Simulation summary

W₂Pt₄Ni₃ (C2/m, no. 12) was studied in TASK, where its mean density of states in a window of roughly ±0.2 eV centred on E_F equals 0.421 states/eV per atom. Within r2SCAN, ZrNb2C2 (Immm) is found to have a formation enthalpy of -0.79 eV/atom. Within PBEsol, Ag_Au in AuNiSb (F4̄3m, no. 216) (1-in-8 replacement) is found to have a mean density of states in a window of roughly ±0.4 eV centred on E_F of 0.551 states/eV per atom. Br_S (next to 1 Ag, 1 In and 2 Sb) in AgInSbS₄ (Imma, no. 74) (1-in-16 replacement) was studied in MS-PBEl (remark: doubtful: it includes the strain energy of another functional's geometry), where its substitution energy E_sub equals -0.59 eV. Within HSE06, AuCu₃Sn₂Bi₂ (P3m1, no. 156) is found to have a calculated band-gap energy of 0.00 eV. Within EAM (force field), Au₂Cu (P6̄2m, no. 189) is found to have a cell volume per atom of 14.8 Å³/atom. Neutral Zn_Au in IrAu₂Zn₅ (C2/m, no. 12) (32-atom host supercell, chemical potentials taken from the elemental phases) was studied in PBEsol, where its formation energy E_f equals 0.17 eV. Within HSE06, the (101) surface of Pt2Ag3 (I4/mmm) (11.0 Å film) is found to have a mean density of states in a window of roughly ±0.2 eV centred on E_F of 0.271 states/eV per atom. Within PET-OMat-S (machine-learned potential), neutral V_Nb (site 2 of 3) in Ta₅Nb₃C₂N₂ (P3m1, no. 156) (48-atom host supercell, chemical potentials taken from the elemental phases) is found to have a formation energy E_f of 2.25 eV. Neutral Ti_Sc in LiScTi₂O₆ (Pmc2₁, no. 26) (40-atom host supercell, chemical potentials taken from the elemental phases) was studied in MACE-MPA-0 (machine-learned potential), where its formation energy E_f equals 1.66 eV. Ti2Ta2Co (I4/mmm) was studied in HSE06, where its largest on-site spin moment equals 1.626 μB. FeCo₂Ni₄ (R3m, no. 160) was studied in EAM (force field), where its C44 equals 58.97 GPa, its Poisson's ratio from the Hill-averaged bulk and shear moduli equals 0.320, its polycrystalline longitudinal sound velocity equals 5.439 km s⁻¹, its v_t (polycrystal) equals 2.798 km s⁻¹ and its θ_D^el equals 418.7 K. Within HSE06, BaMg2FeH8 (P-3m1) is found to have a calculated band-gap energy of 3.56 eV. YRu₄As₆P₆ (R3̄, no. 148) was studied in LDA, where its calculated band-gap energy equals 0.00 eV. Within r2SCAN+rVV10, Cd substituting for Zn (site 3 of 3) in Sr2Pd4Zn5 (Fmmm) (1 in 15) is found to have a substitution energy E_sub of 0.38 eV. Within PBEsol, neutral Liᵢ in HfGe₃O₈ (P2/m, no. 10) (periodic cell with 48 atoms) is found to have a calculated max. energy gap near E_F of 1.618 eV and a calculated highest occupied to lowest unoccupied eigenvalue gap of 0.000 eV. KScS₂ (112̄0) (R3̄m, no. 166) (film thickness 7.6 Å) was studied in r2SCAN, where its E_vac − E_CBM equals 2.42 eV. Sn_Mg (site 1 of 2) in Mg₃Sc₄Se₈ (C2/m, no. 12) (1-in-6 replacement) was studied in LDA, where its mean density of states in a window of roughly ±0.4 eV centred on E_F equals 0.342 states/eV per atom. Within LDA, Pt₄Pd₄Bi (I4/mmm, no. 139) is found to have a mean density of states in a window of roughly ±0.4 eV centred on E_F of 1.042 states/eV per atom. Within SOGGA, PtCu₄ (001) (I4/m, no. 87) (film thickness 3.7 Å) is found to have a mean density of states in a window of roughly ±0.2 eV centred on E_F of 0.373 states/eV per atom. Within LDA, MnFeAl₂ (110) (Fm3̄m, no. 225) (film thickness 8.2 Å) is found to have a magnetic moment per atom of 0.90 μ_B/atom. Within mBEEF, ScAgTe₂ (001) (P4̄2₁m, no. 113) (film thickness 4.6 Å) (remark: doubtful: it includes the strain energy of another functional's geometry) is found to have a surface energy γ of 0.10 J m-2. Cr3PtN (Pm-3m) was studied in PBEsol+DMFT (remark: not the ground state), where its maximum long-time d-shell magnetic moment in the paramagnetic phase equals 0.804 μB and its max. d-shell μ_inst equals 2.199 μB. Within mBEEF, CdPbO₃ (0001) (R3̄, no. 148) (film thickness 10.0 Å) is found to have an E_vac − E_CBM of 5.53 eV. Within vdW-DF2, the (001) surface of CoPd2 (C2/m) (17.8 Å film) is found to have an E_vac − E_F of 4.99 eV. Ta_Sc (site 2 of 2) in Sc₂S₃ (Fddd, no. 70) (doped with 12.5% tantalum) was studied in r2SCAN, where its a-axis lattice constant equals 7.279 Å, its unit-cell parameter b equals 10.28 Å, its lattice constant c equals 22.04 Å, its average distance from the impurity site to the 6 nearest atoms equals 2.495 Å and its ΔV_atom/V_atom equals -3.530 %. Within HISS, a (110) slab of Cu₈Sb (~11 Å thick) is found to have an E_vac − E_F of 4.40 eV. Within PBEsol, MnRh₅In₄ (101) (P4/mmm, no. 123) (film thickness 12.4 Å) is found to have a magnetic moment per atom of 0.44 μ_B/atom. WRh₃ (100) (I4/mmm, no. 139) (film thickness 3.8 Å) was studied in r2SCAN, where its mean density of states in a window of roughly ±0.2 eV centred on E_F equals 1.236 states/eV per atom. Hg₂SiS₄ (100) (I4̄2m, no. 121) (film thickness 8.7 Å) was studied in rMS-RPBEl, where its E_vac − E_CBM equals 4.12 eV. Within HSE06, neutral V_Zr in Zr₄GaSi (I422, no. 97) (24-atom host supercell, chemical potentials taken from the elemental phases) (remark: doubtful: it includes the strain energy of another functional's geometry) is found to have a formation energy E_f of 4.29 eV. Within PBEsol, the (11-20) surface of Ag2Cu5 (R-3m) (5.3 Å film) is found to have a calculated band-gap energy of 0.00 eV.